Computed values

## parallel bilayer of CdI2-type ZnCl2 on H-MoTe2 in AbA CaB stacking, stacking written from the bottom layer up, anion sites capitalized, lattice mismatch fully accommodated by strain
r2SCAN+rVV10 results
remark: not checked against measurements
energy relative to AbA BcA stacking: 9.07 meV per unit cell
interlayer spacing between the facing atomic planes: 3.485 Å
electrostatic potential step (vacuum above minus below): 143.8 mV
interlayer breathing mode of rigid layers: 28.8 cm-1
electron transfer from the lower layer to the upper: -3.19 ×10¹² cm⁻²